Simulation summary

1. CaHI (001) deposited on BaSnO₃ (100): r²SCAN+rVV10 work of separation 0.382 J m⁻², shortest nearest-neighbor distance across the interface 3.29 Å, interfacial dipole energy -0.986 eV
2. P-6m2 NbN(10-10) on P3m1 CuScS2(11-20): r²SCAN+rVV10 shortest nearest-neighbor distance across the interface 1.76 Å, interfacial dipole energy 0.878 eV
3. Ca₄As₂O (101) deposited on Mg₃Sb₂ (0001), fit 3: r²SCAN+rVV10 work of separation 1.30 J m⁻², shortest nearest-neighbor distance across the interface 2.61 Å, interfacial dipole energy -1.01 eV
4. hexagonal Co (0001) deposited on BaMg₂P₂ (0001), fit 2: r²SCAN+rVV10 shortest nearest-neighbor distance across the interface 2.48 Å, interfacial dipole energy 2.31 eV
5. NdSb (100) deposited on CaO (100): r²SCAN+rVV10 shortest nearest-neighbor distance across the interface 2.34 Å, interfacial dipole energy 1.67 eV
6. CdTe–CdSe heterointerface, (110) orientation, at the in-plane lattice constant of CdSe₀.₅Te₀.₅: HSE06 + SOC CBO (second layer − the first layer) -0.874 eV, VBO (first layer − the second layer) 0.776 eV, calculated energy gap of the first layer 1.22 eV, calculated energy gap of the second layer 1.13 eV
7. R-3c AlF3(0001) on P-3m1 PtS2(0001): r²SCAN+rVV10 with HSE06 band edges VBO (film − the substrate) -8.50 eV, CBO (film − the substrate) 1.05 eV
8. MoSi₂ (101) deposited on cubic CdSe (110): r²SCAN+rVV10 shortest nearest-neighbor distance across the interface 2.28 Å, interfacial dipole energy 0.702 eV